Simulation summary

r2SCAN+rVV10 with HSE06 band edges gives a V_Pr center in Cs1 Pr1 S2 in R-3m, #166 (remark: further charges may be stable) a zero-phonon line energy E_ZPL for capture of an electron by the defect with charge -2 of 1.52 eV, a Franck–Condon shift for electron capture at charge -2 of 0.54 eV, a mean phonon energy ħω for electron capture at q = -2 of 21 meV, a Huang–Rhys factor S (lower bound, electron capture, q = -2) of 26.2, a classical barrier for electron capture by multiphonon emission at a center of charge -2 of 0.44 eV and a PL band maximum ħω_max for radiative capture of a CBM electron in charge state -2 of 0.98 eV.
DFT-HSE06 predicts that a Te_Zn center in Be1 Te2 Zn1 in Pmn2_1, #31 has an ε(2−/−) − E_v of 1.66 eV and an E_c − ε(2−/−) of 0.97 eV.
r2SCAN+rVV10 gives Y3SeBr4Cl3 in P3m1 an area-normalized exfoliation energy of 10.3 meV/Å², an energy of exfoliation of 53 meV per atom, an exfoliation energy E_exf referenced to a more stable stacking sequence of 10.5 meV/Å² and a vacuum level difference between the two sides of the monolayer of 0.34 eV.
r2SCAN with HSE06 band edges predicts that a V_Ge center in Be1 Ge1 N2 in Pna2_1, #33 (remark: further charges may be stable) has a number of unpaired electrons per defect of charge -3 of 1 and a number of unpaired electrons per defect of charge -4 of 0.00.
r2SCAN with HSE06 band edges predicts that a H_i center in Ag2 Mg1 S4 Sn1 in P-42m, #111 (remark: further charges may be stable) has a number of unpaired electrons per defect of charge +1 of 0.00 and a number of unpaired electrons per defect of charge 0 of 1.
r2SCAN with HSE06 band edges predicts that F on S's site in FeSbS in P21/c (remark: further charges may be stable) has an ε(0/+) − E_v of 0.43 eV, an E_c − ε(0/+) of 0.89 eV, an ε(−/0) − E_v of 1.09 eV and an E_c − ε(−/0) of 0.22 eV.
DFT-HSE06 gives the Ti_Mg–V_Mg center in Mg1 O1 a net spin magnetic moment m_s at defect charge +2 of 2 Bohr magnetons, a net spin magnetic moment m_s at defect charge +1 of 1 Bohr magnetons, a net spin magnetic moment m_s at defect charge 0 of 0 Bohr magnetons, a net spin magnetic moment m_s at defect charge -1 of 1 Bohr magnetons and a net spin magnetic moment m_s at defect charge -2 of 2 Bohr magnetons.
DFT-r2SCAN predicts that the F6 Sn1 Zn1(10-14) surface in R-3, #148 (half a layer of F termination above half a layer of F and ZnSnF2, from the bulk band edges) has an IP of 10.65 eV.
r2SCAN+rVV10 with HSE06 band edges predicts that As on Ge's site in SnGeTe2 in R3m (in the growth that favours it most) (remark: further charges may be stable) has a formation energy with the Fermi level at midgap of 0.72 eV.
r2SCAN+U predicts that the Ni4 O5 Zn1(010) surface in Immm, #71 (Ni4 O5 Zn1 termination above Ni4 O5 Zn1) has a magnetization integrated within the sphere around each topmost Ni atom of 1.65 Bohr magnetons.
DFT-r2SCAN gives the alpha-PbO2-type GeO2(021) surface (O termination above O and Ge, from the bulk band edges) an IP of 8.76 eV.
r2SCAN with HSE06 band edges gives an Al_Zn center in As2 Ca1 Zn2 in P-3m1, #164 (in the growth regime where the defect forms most readily) a formation energy with the Fermi level at midgap of 0.40 eV.
DFT-r2SCAN predicts that the Co1 Ge2 La1(001) surface in Cmcm, #63 (Co1 Ge2 La1 termination above Co1 Ge2 La1) has a γ_surf of 1.09 J/m².
r2SCAN+rVV10 with HSE06 band edges predicts that Cr on Zn's site in Zn3BeTe4 in P-43m has a full width at half maximum of the emission band at 300 K for electron capture at charge 0 of 0.21 eV.
r2SCAN with HSE06 band edges gives a N_i center in Al17 N3 O21 in P1, #1 (in the growth regime where the defect forms most readily) (remark: further charges may be stable) a formation energy in the -3 charge state with the Fermi level at the valence band maximum of 17.00 eV.
DFT-r2SCAN predicts that the (101) surface of LaRh2Si2N in I4/mmm (ending in Rh over Si and, on the other side, ending in La over Rh) has a surface energy averaged over both terminations of 1.90 J/m² and an average tensile surface stress (τ_11 + τ_22)/2 of 0.8 N/m.
DFT-r2SCAN gives the Be1 F4 Rb2(010) surface in Pnma, #62 (F termination above Rb2BeF2, from the bulk band edges) an IP of 8.09 eV.
r2SCAN+rVV10 with HSE06 band edges predicts that Mg on Cu's site in Cu2HgSiTe3S in Cm (in the growth that favours it most) has a formation energy with the Fermi level at midgap of 1.10 eV.
r2SCAN+rVV10 predicts that the Bi4 La2 Rh1(100) surface in P-4m2, #115 (half a layer of LaBi2 termination above LaRhBi2) has a mean of the two principal surface stresses (tension positive) of 0.8 N/m.
DFT-r2SCAN predicts that Ir6 O19 Sr4 in I23, #197 has a magnetization M of 0.00 μB per atom.
r2SCAN with HSE06 band edges predicts that an Ag_i center in Ag2 Ca1 O4 in I4_1/a, #88 (remark: further charges may be stable) has an ε(2+/3+) − E_v of 0.54 eV, an E_c − ε(2+/3+) of 1.94 eV, an ε(+/2+) − E_v of 1.30 eV and an E_c − ε(+/2+) of 1.18 eV.
r2SCAN+rVV10 with HSE06 band edges predicts that an As_S center in anorpiment (As2S3) in P-1, #2 (Wyck. 2i, x/a = 0.5, y/b = 0.12, z/c = 0.76) has a free-to-bound emission linewidth at 300 K (hole capture in charge state -1) of 0.38 eV.
DD-RSH-CAM predicts that O vacancy in SrMgB2O5 in P21/c (site 4e at 0.15 0.62 0.87) has an ε(0/2+) − E_v of 5.22 eV, an E_c − ε(0/2+) of 3.77 eV, an ε(−/0) − E_v of 8.07 eV, an E_c − ε(−/0) of 0.92 eV, an ε(2−/−) − E_v of 8.11 eV and an E_c − ε(2−/−) of 0.87 eV.
DFT-r2SCAN gives the Al1 Co2 Hf1(110) surface in Fm-3m, #225 (Al1 Co2 Hf1 termination above Al1 Co2 Hf1) a shift of the outer Co atoms toward the vacuum, relative to the slab midplane of -0.08 Å, a shift of the outer Hf atoms toward the vacuum, relative to the slab midplane of 0.03 Å and a shift of the outer Al atoms toward the vacuum, relative to the slab midplane of -0.03 Å.